Calculated properties

| compound | symmetry | system | theory | remark | result |
|---|---|---|---|---|---|
| MgCdSe2 | P3m1 | neutral H interstitial, 36-atom cell, from the pure elements | PBE+D3(BJ) | doubtful: it includes the strain energy of another functional's geometry | formation energy 1.99 eV |
| rhombohedral InGaO3(0001) slab | R-3 | 4.7 Å thin film | GGA-PBEsol | - | ionization potential 5.34 eV |
| w-boron nitride(10-10) slab | - | 4.4 Å thin film | GGA-PBE | - | surface energy per unit area -0.41 J/m² |
| cubic magnesium stannide(111) slab | - | 11.7 Å thin film | r²SCAN | - | ionization potential 3.45 eV |
| B31 nickel monosilicide | - | neutral Si on the Ni site, Ni-rich case, periodic cell with 32 atoms | r²SCAN | doubtful: it includes the strain energy of another functional's geometry | formation energy 3.77 eV |
| Ti2CuAl3 | Cm | (010) surface, 3.8 Å film | GGA-PBE | - | surface energy per unit area 1.77 J/m² |
| monoclinic ordered Al0.2Ga0.8Sb | Cm | - | GGA-PBEsol | - | average volume per atom 28.7 A^3/atom |
| wurtzite AlN | P63mc | neutral Al vacancy, 36-atom cell, N-rich | GGA-PBE | doubtful: it includes the strain energy of another functional's geometry | formation energy 6.06 eV |
| trigonal B3BiAsSb(11-20) slab | P3m1 | 7.3 Å thin film | LAK | - | computed bandgap energy 0.51 eV |
| trigonal beryllium chloride | P-3m1 | sheet, 4-layer-thick film | HSE06@PBE | - | E_vac − E_CBM 1.25 eV |
| orthorhombic InGa2N3(110) slab | Cmc21 | 9.9 Å thin film | HSE06@PBE | - | computed smallest valence-to-conduction band gap at the same k-point 2.139 eV |
| CsCl-type NiMn | - | - | GGA-PBE | - | electronic DOS in a window of about ±0.2 eV centered on the Fermi energy 0.761 states/eV per atom; Fermi-surface average of v_F 3.468 10⁵ m/s; spin polarisation near the Fermi level -65.39 %; largest local spin magnetic moment μ_spin 3.349 Bohr magnetons |